formula & symmetry & functional & incompressibility [GPa] \\
\hline
monoclinic Ga$_2$CdSe$_2$S$_2$ & C2, monoclinic & r2SCAN+rVV10 & 44 \\